Simulation summary

formula  symmetry  system  theory  remark  result  experiment
(0001) Al3 Mg3 Zn1 surface  #176  11.7 Å thick film  vdW-DF2  doubtful: it includes the strain energy of another functional's geometry  surface energy 0.42 J/m2  -
Na3 Np1 O4  #69  -  HISS  -  net spin magnetization integrated over the cell 8 μB; largest local spin magnetic moment μ_spin 1.783 μB  -
(110) Ca5 Mg4 Y1 surface  #123  5.5 Å thick film  HSE06 hybrid DFT  -  work function φ 2.84 eV  -
Ca2 O4 V1  -  film with its surfaces parallel to the (010) planes, thickness ≈ 14 Å, indices referred to the ordered cell, Mg substituted for the outermost Ca  HSE06 hybrid DFT  -  largest local spin magnetic moment μ_spin 0.877 μB  -
In2SnBi2  C2/m  Tl substituting for In (2-fold site), 1 in 12  DFT (PBEsol)  doubtful  density of states within about 0.4 eV of the Fermi energy 0.460 states/eV per atom  -
(10-10) Co1 Nb1 P1 surface  #189  20.8 Å thick film  r2SCAN meta-GGA  -  avg. NN distance rNN 2.333 Å; slab thickness between the outermost nuclei 19.69 Å; closest atom–atom distance 2.246 Å  -
Ag3Cu7  R-3m  -  PET-OMAD-S (machine-learned potential)  -  formation energy from the elements 0.09 eV atom⁻¹  -
(0001) Fe surface  #166  3.9 Å thick film  DFT (PBEsol)  -  density of states within about 0.2 eV of the Fermi energy 1.945 states/eV per atom  -
As1 Cu1 F5  #15  nanosheet, 1-layer-thick film  r2SCAN+D3(BJ)  not the ground state  IP 8.37 eV  -
L10 MnAl  -  Ge_Al center, 1-in-16 replacement  r2SCAN meta-GGA  -  substitutional energy 0.48 eV  -
hexagonal PdTe  -  -  r2SCAN+rVV10  -  density of states within about 0.4 eV of the Fermi energy 0.495 states/eV per atom  -
Hf1 Se8 Sn2 Zr1  #156  Pb_Sn center (site 1 of 2), 1-in-6 replacement  HSE06+D3(BJ)  -  substitutional energy 1.28 eV  -
Co2NiCu2  I4mm  (110) surface, 5.2 Å film  r2SCAN meta-GGA  -  magnetic moment per atom 0.89 μB/atom  -
Au5 Pt4  #139  -  r2SCAN+D3(BJ)-ATM+SOC  -  density of states within about 0.2 eV of the Fermi energy 0.640 states/eV per atom  -
Ag1 S4 Zr2  #141  Sc_Zr center, 1-in-8 replacement  mBEEF  -  density of states within about 0.4 eV of the Fermi energy 0.359 states/eV per atom  -
Ti10BC5Si4  P2/m  -  DFT-LDA  doubtful: it includes the strain energy of another functional's geometry  E_mix (ref. Ti5C3Si2 and Ti5B3Si2, both R-3m) -4.860 meV atom⁻¹  -
(100) Au5 Mg1 Sr1 surface  #119  14.3 Å thick film  HSE12  doubtful: it includes the strain energy of another functional's geometry  surface energy 0.88 J/m2  -
In1 Pd14 Sb1  #123  Va_Pd^0 center (site 4 of 5), relative to the pure elements, supercell of 32 atoms  r2SCAN+rVV10  doubtful: it includes the strain energy of another functional's geometry  ΔEf 1.76 eV  -
S2 Se1 Te2 Zn5  #8  -  Stillinger-Weber (force field)  -  GH 34.19 GPa; Hill-averaged Young's modulus 90.27 GPa; Voigt-Reuss-Hill Poisson ratio ν_VRH 0.320; vL (polycrystal) 5.063 km/s; aggregate shear-wave velocity VS 2.604 km/s; elastic Debye temperature θD 301.5 K  -
Mn1 Pt3 Sb8  #148  -  DFT (PBEsol)  not the ground state  magnetic moment per atom 0.23 μB/atom  -
(100) Nb1 Rh1 surface  #51  6.8 Å thick film  DFT (PBEsol)  -  surface energy 2.51 J/m2  -
Co2 Hf1 P2  #164  Va_Co^0 center, relative to the pure elements, supercell of 30 atoms  DFT (PBEsol)  -  ΔEf 1.45 eV  -
Ti3Ta2Ru4Co  P4mm  (110) surface, 6.4 Å film  HISS  doubtful: it includes the strain energy of another functional's geometry  surface energy 2.65 J/m2  -
Au2 Hg3 Y2  #12  -  DFT-LDA  -  density of states within about 0.4 eV of the Fermi energy 0.548 states/eV per atom  -
Co1 Ir1 Ta4  #124  Va_Ta^0 center, relative to the pure elements, supercell of 24 atoms  r2SCAN+rVV10  -  ΔEf 3.79 eV  -
(110) Ga5 Mg1 surface  #12  7.3 Å thick film  r2SCAN meta-GGA  -  work function φ 3.97 eV  -
Pt9In2Bi  P4/mmm  neutral Pt-on-In antisite, 24-atom cell  r2SCAN meta-GGA  -  average displacement of first-nearest-neighbor atoms away from the defect site -0.015 Å; maximum host-atom displacement Δr_max 0.141 Å  -
ordered Ge0.25Si0.75  #156  Al_Si center (site 3 of 6), 1-in-24 replacement  MS0  doubtful: it includes the strain energy of another functional's geometry  substitutional energy 0.86 eV  -
Hf1 Ni2 Si2  #139  Al_Ni center, 1-in-10 replacement  HSE06 hybrid DFT  -  density of states within about 0.4 eV of the Fermi energy 0.291 states/eV per atom  -
Ba5 Bi1 Ge2  #69  Al_Ge center, 1-in-8 replacement  PET-OMat-S (machine-learned potential)  -  substitutional energy 1.13 eV  -
tetragonal SrRuO3  #140  -  BEEF-vdW  -  density of states within about 0.4 eV of the Fermi energy 0.450 states/eV per atom; spin polarization around the Fermi energy -27.92 %; largest local spin magnetic moment μ_spin 1.343 μB  SrRuO3 (perovskite, Pnma): ordered moment = 1.4 μB (for Ru, neutron diffraction)
Zr5GaSn2  C2/c  neutral Zr vacancy (15-fold site), 32-atom cell  r2SCAN meta-GGA  -  average displacement of first-nearest-neighbor atoms away from the defect site -0.002 Å; maximum host-atom displacement Δr_max 0.124 Å  -